Calculations on cleavage through a sheet of Nb on Cu sites in the (111) plane of Cu in Fm-3m (4.52 Nb per nm² or 1 per 4 primitive cells of the plane, neutral cell, cut between atomic planes 2.06 Å apart) with r2SCAN yield a traction at a rigid opening displacement of 2.2 Å of 3.78 GPa.